SCAN gives BaSrHf₂O₆ (space group Fm3̄m) a calculated band gap of 4.2 eV.